{"compound": "InTiHf2C", "space_group": "P2/m, No. 10", "system": "point defect Sc_Hf, 1 in 12", "method": "DFT-r2SCAN", "D(E) averaged from about 0.4 eV below to about 0.4 eV above E_F [states/eV per atom]": 0.612}
{"compound": "PtPd3Al3Ge", "space_group": "R3", "method": "DFT-r2SCAN", "D(E) averaged from about 0.4 eV below to about 0.4 eV above E_F [states/eV per atom]": 0.252}
{"compound": "Pt", "space_group": "P63/mmc", "system": "(10-11) surface, 8.6 Å film", "method": "r²SCAN+SOC", "D(E) averaged from about 0.4 eV below to about 0.4 eV above E_F [states/eV per atom]": 1.239}
{"compound": "Ti4V9", "space_group": "R-3m", "system": "neutral V vacancy (14-fold site), 52-atom cell", "method": "DFT-r2SCAN", "D(E) averaged from about 0.4 eV below to about 0.4 eV above E_F [states/eV per atom]": 1.421}
{"compound": "filled beta-Mn-type Ni2Mo3N", "method": "HISS", "remark": "doubtful: the average over energy may be far from the value at the Fermi level itself, and can even change the other way", "D(E) averaged from about 0.4 eV below to about 0.4 eV above E_F [states/eV per atom]": 0.387}
{"compound": "Sc2Hf2PdPt11", "space_group": "I4/mmm", "method": "DFT-r2SCAN", "D(E) averaged from about 0.4 eV below to about 0.4 eV above E_F [states/eV per atom]": 0.450, "ΔH_mix relative to ScHfPt6 (P4/mmm) and ScHfPd6 (P4/mmm) [meV per atom]": -3.003}
{"compound": "GaNiMgSr", "space_group": "R3m, No. 160", "system": "point defect Ga_Ni⁰, 32-atom cell", "method": "DFT-r2SCAN", "D(E) averaged from about 0.4 eV below to about 0.4 eV above E_F [states/eV per atom]": 0.584}
{"compound": "GaRu4Nb3", "space_group": "R-3m, No. 166", "system": "point defect Pd_Ru (next to 3 Ga, 5 Nb and 6 Ru), 6.25% Pd", "method": "DFT-r2SCAN", "D(E) averaged from about 0.4 eV below to about 0.4 eV above E_F [states/eV per atom]": 0.649}